Simulation summary

Sc2HfCu in P4/mmm, +1% uniaxial strain along [001], other dimensions held
functional: BEEF-vdW
frequency of the lowest Γ-point optical mode (negative values denote imaginary frequencies): 102.2 cm⁻¹

CdS in R3m, +0.75% biaxial strain in the (0001) plane
functional: MACE-MPA-0 (machine-learned potential)
frequency of the lowest Γ-point optical mode (negative values denote imaginary frequencies): 27.82 cm⁻¹

tantalum nitride in I41md, under biaxial strain of +1.6% in the (001) plane
functional: GW (G0W0@HSE06)
calculated E_gap: 1.05 eV
experiment: unstrained TaN (ε, hexagonal B35): band gap = 0 eV (a metal, no gap)

AlTaTi in P4/nmm
functional: MACE-MPA-0 (machine-learned potential)
frequency of the lowest Γ-point optical mode (negative values denote imaginary frequencies): 89.27 cm⁻¹

La2ZrNbGe2 in Immm
functional: PET-OMat-S (machine-learned potential)
average volume per atom: 24.7 Å3/atom

AuMoZr2 in Fm-3m, lattice parameters set to Ti2MoAu values
functional: MACE-MPA-0 (machine-learned potential)
frequency of the lowest Γ-point optical mode (negative values denote imaginary frequencies): 190.3 cm⁻¹

wolframite-type GaTaO4 in P2/c
functional: MACE-MPA-0+D3(BJ) (machine-learned potential)
frequency of the lowest Γ-point optical mode (negative values denote imaginary frequencies): 110.6 cm⁻¹

AlBP2 in P-4m2, under biaxial strain of -0.5% in the (001) plane
functional: r2SCAN meta-GGA
average volume per atom: 15.7 Å3/atom

Na2In3Cl5 in C2/m
functional: DFT (PBEsol)
⟨ε∞⟩: 4.838
zero-frequency electronic refractive index (directional average): 2.200

CsAg2RhF6 in R-3
functional: PET-MAD-S 1.6+D3(BJ) (machine-learned potential)
formation enthalpy: -1.81 eV/atom

B1 zinc oxide, [001] axis strained uniaxially by -0.5%
functional: r2SCAN meta-GGA
strain energy: 0.109 meV per atom
stress along the uniaxial loading direction (positive for tension): -0.725 GPa

CuMg3Rh2 in P4/mmm
functional: rSCAN
mean density of states in a window of roughly ±0.2 eV centred on EF: 0.321 states/eV per atom

CHfN3Nb3 in Amm2
functional: DFT (PBEsol)
formation enthalpy: -1.23 eV/atom

rhombohedral lanthanum gallate, [0001] axis strained uniaxially by -1%
functional: r2SCAN meta-GGA
average Poisson strain: 0.239 %

aluminum nitride in P42/mnm, under 3 GPa
functional: HSE06 hybrid DFT
calculated E_gap: 5.31 eV
experiment: AlN (hexagonal) at ambient pressure: band gap = 6.2 eV (300 K, direct)

Hg3MgO4 in P-4m2
functional: PET-OMAD-S (machine-learned potential)
average volume per atom: 15.8 Å3/atom

LiNaMoO4 in I-4
functional: DFT (PBEsol)
remark: doubtful
harmonic average of the effective mass of holes over crystal directions: 6.950 m₀

TiNi2Al3 in P-3m1, on the lattice of CoNi2Al3
functional: DFT-LDA
mean density of states in a window of roughly ±0.2 eV centred on EF: 0.493 states/eV per atom

In2AlP2As in I-4m2
functional: DFT (PBEsol)
c13: 53.99 GPa
c33: 95.36 GPa
c44: 43.49 GPa
Poisson's ratio (Voigt–Reuss–Hill average): 0.291
Vickers hardness (empirical model): 5.065 GPa
vL (polycrystal): 5.052 km/s

CGaTaTi in P-3m1, under biaxial strain of -1.5% in the (0001) plane
functional: r2SCAN+SOC
mean density of states in a window of roughly ±0.2 eV centred on EF: 0.259 states/eV per atom
strain energy: 7.160 meV per atom
avg. in-plane stress (+ = tension): -5.783 GPa

AsB4NP2 in Cm
functional: DFT (PBEsol)
average volume per atom: 10.4 Å3/atom

CdMg2O4Zn in P-4m2
functional: DFT (PBEsol)
bulk modulus B0: 123 GPa

Al5GaSb6 in P-4m2
functional: r2SCAN meta-GGA
average volume per atom: 29.4 Å3/atom

AlPtSn in F-43m
functional: HSE06 hybrid DFT
remark: without LO-TO splitting
highest optical phonon frequency at Γ: 222 cm⁻¹